Simulation summary

At the harmonic transition-state theory on rev-vdW-DF2 level, the surface reaction PF(ads) → F(ads) + P(ads) on Al/Ni-terminated NiAl(110) (remark: this method missed its lab check on barriers; the saddle is mainly another motion than the bond's breaking) shows a log10 k_fwd (s⁻¹) at 200 °C of 7.3, a log10 k_fwd (s⁻¹) at 300 °C of 8.3, a log10 k_fwd (s⁻¹) at 400 °C of 9.0 and a log10 of the backward rate constant in site⁻¹ s⁻¹ at 300 °C and unit coverages of 1.8.
At the harmonic transition-state theory on r2SCAN+rVV10//rev-vdW-DF2 level, the reaction RuCl2(CO)2* → RuCl2(CO)* + CO* on Ru(0001) precovered with 5.9 Cl per nm² (1.02 nm² cell) (remark: the same calculation in rev-vdW-DF2 missed its lab check on clean surfaces' barriers; the barrier may be too high, as the path starts above the reactants' lowest state; the saddle has no imaginary mode on a rigid slab; the barrier may be too low, as DFT didn't follow the whole path; an earlier saddle may be higher) shows a log10 k_fwd (s⁻¹) at 200 °C of -0.1, a log10 k_fwd (s⁻¹) at 300 °C of 2.1 and a log10 k_fwd (s⁻¹) at 400 °C of 3.6.
According to harmonic transition-state theory on r2SCAN+rVV10//rev-vdW-DF2, the elementary step SiI2CH3* → CH3* + SiI2* over the Si termination of hexagonal MoSi2(10-11) (remark: the same calculation in rev-vdW-DF2 missed its lab check on barriers; the surface itself rearranges) has a log10 k_fwd (s⁻¹) at 200 °C of -6.0, a log10 k_fwd (s⁻¹) at 300 °C of -2.6, a log10 k_fwd (s⁻¹) at 400 °C of -0.2 and a log10 of the backward rate constant in site⁻¹ s⁻¹ at 300 °C and unit coverages of -6.3.
According to harmonic transition-state theory on r2SCAN+rVV10//rev-vdW-DF2, the reaction of adsorbed SiH4 with adsorbed F to form adsorbed SiH3 and adsorbed HF on the Si-terminated (10-12) facet of NbSi2 (remark: the same calculation in rev-vdW-DF2 missed its lab check on barriers) has a log10 of the forward rate constant in site⁻¹ s⁻¹ at 200 °C and unit coverages of -4.3, a log10 of the forward rate constant in site⁻¹ s⁻¹ at 300 °C and unit coverages of -1.1, a log10 of the forward rate constant in site⁻¹ s⁻¹ at 400 °C and unit coverages of 1.1 and a log10 of the backward rate constant in site⁻¹ s⁻¹ at 300 °C and unit coverages of 7.0.
According to harmonic transition-state theory on optB88-vdW//rev-vdW-DF2, the reaction ring-C6* → chain-C6* on Al/Rh-terminated RhAl(110) (chain-C6: a chain of bare carbon atoms, ring-C6: a ring of bare carbon atoms) (remark: the same calculation in rev-vdW-DF2 missed its lab check on barriers) has a log10 k_fwd (s⁻¹) at 200 °C of 8.4, a log10 k_fwd (s⁻¹) at 300 °C of 9.3, a log10 k_fwd (s⁻¹) at 400 °C of 10.0 and a log10 of the reverse rate constant in s⁻¹ at 300 °C of -6.0.
At the harmonic transition-state theory on optB88-vdW//rev-vdW-DF2 level, the carbon-depositing step CCCC* → CCC* + C* on aluminum-terminated RuAl(100) (remark: the same calculation in rev-vdW-DF2 missed its lab check on barriers) shows a log10 k_fwd (s⁻¹) at 200 °C of -7.0, a log10 k_fwd (s⁻¹) at 300 °C of -3.5, a log10 k_fwd (s⁻¹) at 400 °C of -1.0 and a log10 of the backward rate constant in site⁻¹ s⁻¹ at 300 °C and unit coverages of 5.1.
According to harmonic transition-state theory on r2SCAN+rVV10//rev-vdW-DF2, Mo–O bond scission in MoO(N(CH3)2)* to form Mo(N(CH3)2)* and O* on Mo(321) (remark: the same calculation in rev-vdW-DF2 missed its lab check on barriers) has a log10 k_fwd (s⁻¹) at 200 °C of 6.1, a log10 k_fwd (s⁻¹) at 300 °C of 7.3, a log10 k_fwd (s⁻¹) at 400 °C of 8.1 and a log10 of the backward rate constant in site⁻¹ s⁻¹ at 300 °C and unit coverages of 7.1.
At the harmonic transition-state theory on RPBE//rev-vdW-DF2 level, the surface reaction H2O* + F* ⟶ HF* + OH* on the Rh(211) slab (remark: the saddle is mainly another motion than the bond's breaking) shows a log10 of the forward rate constant in site⁻¹ s⁻¹ at 200 °C and unit coverages of 8.7, a log10 of the forward rate constant in site⁻¹ s⁻¹ at 300 °C and unit coverages of 9.1, a log10 of the forward rate constant in site⁻¹ s⁻¹ at 400 °C and unit coverages of 9.4 and a log10 of the backward rate constant in site⁻¹ s⁻¹ at 300 °C and unit coverages of 10.0.
At the harmonic transition-state theory on rev-vdW-DF2 level, the loss of one H atom from adsorbed COOH to the Ni/Si-terminated NiSi(111) surface, leaving CO2* and H* (remark: this method missed its lab check on barriers) shows a log10 k_fwd (s⁻¹) at 200 °C of 7.4, a log10 k_fwd (s⁻¹) at 300 °C of 8.4, a log10 k_fwd (s⁻¹) at 400 °C of 9.1 and a log10 of the backward rate constant in site⁻¹ s⁻¹ at 300 °C and unit coverages of 2.2.
According to harmonic transition-state theory on rev-vdW-DF2, the reaction Rh(CH2CCH2)* → Rh* + CH2CCH2* on Si-terminated MnP-type RhSi(011) (axes b < a < c) (remark: this method missed its lab check on barriers; a much lower path may exist) has a log10 k_fwd (s⁻¹) at 200 °C of 0.6, a log10 k_fwd (s⁻¹) at 300 °C of 2.9, a log10 k_fwd (s⁻¹) at 400 °C of 4.5 and a log10 of the backward rate constant in site⁻¹ s⁻¹ at 300 °C and unit coverages of 7.4.
According to harmonic transition-state theory on optB88-vdW//rev-vdW-DF2, the dissociation of adsorbed MoNCl4 into adsorbed MoCl4 and N on Mo/N-terminated β-Mo2N(001) (remark: the same calculation in rev-vdW-DF2 missed its lab check on barriers; the program warned about an electronic state; a much lower path may exist) has a log10 k_fwd (s⁻¹) at 200 °C of -2.4, a log10 k_fwd (s⁻¹) at 300 °C of 0.2, a log10 k_fwd (s⁻¹) at 400 °C of 2.0 and a log10 of the backward rate constant in site⁻¹ s⁻¹ at 300 °C and unit coverages of -8.3.
At the harmonic transition-state theory on RPBE//rev-vdW-DF2 level, Ir(cyclo-CCH2CH2CHCHCH2CH2CH)* → Ir* + cyclo-CCH2CH2CHCHCH2CH2CH* on Ir(211) (remark: a much lower path may exist) shows a log10 k_fwd (s⁻¹) at 200 °C of -3.7, a log10 k_fwd (s⁻¹) at 300 °C of -0.6, a log10 k_fwd (s⁻¹) at 400 °C of 1.6 and a log10 of the backward rate constant in site⁻¹ s⁻¹ at 300 °C and unit coverages of 3.6.
According to harmonic transition-state theory on rev-vdW-DF2, Al(CH3CH(CH2)CH3)I2* → Al(CH3CH(CH2)CH3)I* + I* on the Al-terminated Al3Ti(110) surface (remark: this method missed its lab check on barriers; an adsorbate has partly split) has a log10 k_fwd (s⁻¹) at 200 °C of 11.8, a log10 k_fwd (s⁻¹) at 300 °C of 11.9 and a log10 k_fwd (s⁻¹) at 400 °C of 12.0.
At the harmonic transition-state theory on optB88-vdW//rev-vdW-DF2 level, SiBr2CH3(a) → SiBrCH3(a) + Br(a) on the Si-terminated (110) face of Mo3Si (remark: the same calculation in rev-vdW-DF2 missed its lab check on barriers) shows a log10 k_fwd (s⁻¹) at 200 °C of 10.7, a log10 k_fwd (s⁻¹) at 300 °C of 11.1, a log10 k_fwd (s⁻¹) at 400 °C of 11.4 and a log10 of the backward rate constant in site⁻¹ s⁻¹ at 300 °C and unit coverages of 11.2.
According to harmonic transition-state theory on r2SCAN+rVV10//rev-vdW-DF2, the reaction CH3CHCHC* → CH2CHCHC* + H* on Si-terminated CoSi2(111) (remark: the same calculation in rev-vdW-DF2 missed its lab check on barriers) has a log10 k_fwd (s⁻¹) at 200 °C of 1.4, a log10 k_fwd (s⁻¹) at 300 °C of 3.5, a log10 k_fwd (s⁻¹) at 400 °C of 5.0 and a log10 of the backward rate constant in site⁻¹ s⁻¹ at 300 °C and unit coverages of 4.4.
At the harmonic transition-state theory on rev-vdW-DF2 level, H loss from CH3CH2CHC* to give CH3CHCHC* and H* on Si-terminated C49-TiSi2(021) (a axis shortest, b axis longest) (remark: this method missed its lab check on barriers) shows a log10 k_fwd (s⁻¹) at 200 °C of 5.3, a log10 k_fwd (s⁻¹) at 300 °C of 6.7, a log10 k_fwd (s⁻¹) at 400 °C of 7.7 and a log10 of the backward rate constant in site⁻¹ s⁻¹ at 300 °C and unit coverages of 4.4.